With r2SCAN, we obtain for V_O with added Se near the a-SiO₂/a-InGaZnO₄ interface (model 2) (1.2 Å from interface 1 on the amorphous InGaZnO₄ side) (remark: one site in one model; shallow levels aren't counted; its depth differs with its charge) a thermodynamically stable charge state with E_F at the valence band maximum of amorphous InGaZnO₄ of 2 e and a stable charge state at the CBM of amorphous InGaZnO₄ of 0.00 e.